Compound	Symmetry	System	Functional	Electronic DOS in a window of about ±0.2 eV centered on the Fermi energy [states/eV per atom]	Spin polarization near the Fermi level [%]	Highest spin magnetic moment among all atomic sites [μB]
Ir2Co5Ni	No. 12	+1.6% uniaxial strain along [100]	PBE	1.216	-38.88	1.800